{"compound": "TiRu", "space_group": "No. 221", "system": "fluorine trapped by the ruthenium vacancy, 1 Ru and 4 Ti around the fluorine atom", "method": "r2SCAN+rVV10 on rescaled r2SCAN geometries", "remark": "not checked against measurements", "vacancy trapping energy of interstitial fluorine neglecting zero-point energy (positive when trapping is favorable) [eV]": 3.65, "trapping energy of interstitial fluorine at the vacancy (positive if trapping is favourable, including r2SCAN zero-point energy) [eV]": 3.65}
{"compound": "MoC", "space_group": "No. 187", "system": "fluorine trapped by the carbon vacancy, 6 Mo and 8 C around the fluorine atom", "method": "RPBE on rescaled r2SCAN geometries", "remark": "not checked against measurements", "vacancy trapping energy of interstitial fluorine neglecting zero-point energy (positive when trapping is favorable) [eV]": 4.46, "trapping energy of interstitial fluorine at the vacancy (positive if trapping is favourable, including r2SCAN zero-point energy) [eV]": 4.47}